DFT results

ordered In0.75Ga0.25Se (Pm, no. 6) | LDA (remark: doubtful: it includes the strain energy of another functional's geometry) | mixing energy relative to InSe and GaSe in the R3m structure: 10.84 meV atom⁻¹